Simulation summary

compound  symmetry  theory  result
ThMgSi$_{2}$  I4$_{1}$/amd  r2SCAN  Th-6d N(E$_{F}$) per eV per Th atom 0.58; Th-5f N(E$_{F}$) per eV per Th atom 0.63; Si-3p N(E$_{F}$) per eV per Si atom 0.30
Ca3Rh2Zn  R-3c  r2SCAN  Ca-3d N(E$_{F}$) per eV per Ca atom 0.24; Rh-4d N(E$_{F}$) per eV per Rh atom 0.32; Zn-3d N(E$_{F}$) per eV per Zn atom 0.009
RbRh$_{2}$BiSb  I4mm  r²SCAN+rVV10  Rh-4d N(E$_{F}$) per eV per Rh atom 0.34; Bi-6s N(E$_{F}$) per eV per Bi atom 0.013; Bi-6p N(E$_{F}$) per eV per Bi atom 0.41; Sb-5s N(E$_{F}$) per eV per Sb atom 0.014; Sb-5p N(E$_{F}$) per eV per Sb atom 0.36
MnCr$_{2}$SbO$_{8}$  Cmmm  r²SCAN+U  Mn-3d N(E$_{F}$) per eV per Mn atom 0.053; Cr-3d N(E$_{F}$) per eV per Cr atom 0.45; Sb-5s N(E$_{F}$) per eV per Sb atom 0.002; Sb-5p N(E$_{F}$) per eV per Sb atom 0.006; O-2p N(E$_{F}$) per eV per O atom 0.12